Computed values

Formula	Symmetry	System	Method	E_strain [meV/atom]	Mean in-plane normal stress in the tension-positive convention [GPa]
cubic perovskite SrNbO₃	No. 221	ε_biax = -2.25% in the (001) plane, all other strains zero	PBEsol	20.51	-12.15